crystal; space group; method; result
K4HgNp3O12; Im-3m, cubic; r2SCAN+U; "per-atom electron population of the occupied Np(5f) states 3.6; centre of gravity of the occupied Np 5f states with respect to the top of the valence band -1.64 eV; per-atom electron population of the occupied O(2p) states 4.6; centre of gravity of the occupied O 2p states with respect to the top of the valence band -2.30 eV"
FeNi4Al5; P4/mmm, tetragonal; r²SCAN; "per-atom electron population of the occupied Fe(3d) states 6.9; iron 3d band centre (filled states only, Fermi level at zero) -2.48 eV; per-atom electron population of the occupied Ni(3d) states 9.0; nickel 3d band centre (filled states only, Fermi level at zero) -2.43 eV; per-atom electron population of the occupied Al(3p) states 2.4; aluminum 3p band centre (filled states only, Fermi level at zero) -4.50 eV"
C12H19CuN5O2S; P-1, triclinic; r2SCAN+rVV10; "per-atom electron population of the occupied Cu(3d) states 9.3; centre of gravity of the occupied Cu 3d states with respect to the top of the valence band -3.02 eV; per-atom electron population of the occupied C(2p) states 2.7; centre of gravity of the occupied C 2p states with respect to the top of the valence band -5.84 eV; per-atom electron population of the occupied O(2p) states 4.4; centre of gravity of the occupied O 2p states with respect to the top of the valence band -4.88 eV"
V12Co3Ni; Pmmm; r²SCAN; "per-atom electron population of the occupied V(3d) states 4.0; vanadium 3d band centre (filled states only, Fermi level at zero) -1.97 eV; per-atom electron population of the occupied Co(3d) states 7.8; cobalt 3d band centre (filled states only, Fermi level at zero) -2.37 eV; per-atom electron population of the occupied Ni(3d) states 8.7; nickel 3d band centre (filled states only, Fermi level at zero) -2.86 eV"
CrSO4·3H2O; Cc, monoclinic; r2SCAN+U; "per-atom electron population of the occupied Cr(3d) states 4.4; centre of gravity of the occupied Cr 3d states with respect to the top of the valence band -1.60 eV; per-atom electron population of the occupied H(1s) states 0.4; centre of gravity of the occupied H 1s states with respect to the top of the valence band -9.73 eV; per-atom electron population of the occupied S(3p) states 1.2; centre of gravity of the occupied S 3p states with respect to the top of the valence band -8.53 eV"
C12H10CuN6S2; C2/c, monoclinic; r2SCAN+rVV10; "per-atom electron population of the occupied Cu(3d) states 9.2; centre of gravity of the occupied Cu 3d states with respect to the top of the valence band -3.03 eV; per-atom electron population of the occupied C(2p) states 2.5; centre of gravity of the occupied C 2p states with respect to the top of the valence band -5.44 eV; per-atom electron population of the occupied N(2p) states 3.7; centre of gravity of the occupied N 2p states with respect to the top of the valence band -5.23 eV"
RuRhPt; I4mm, tetragonal; r²SCAN; "per-atom electron population of the occupied Ru(4d) states 7.1; ruthenium 4d band centre (filled states only, Fermi level at zero) -3.27 eV; per-atom electron population of the occupied Rh(4d) states 8.1; rhodium 4d band centre (filled states only, Fermi level at zero) -3.23 eV; per-atom electron population of the occupied Pt(5d) states 8.8; platinum 5d band centre (filled states only, Fermi level at zero) -3.96 eV"
BaPt2ZnIn; I-4m2, tetragonal; r²SCAN; "per-atom electron population of the occupied Ba(5p) states 6.0; barium 5p band centre (filled states only, Fermi level at zero) -13.36 eV; per-atom electron population of the occupied Pt(5d) states 9.3; platinum 5d band centre (filled states only, Fermi level at zero) -3.04 eV; per-atom electron population of the occupied Zn(3d) states 10; zinc 3d band centre (filled states only, Fermi level at zero) -7.29 eV"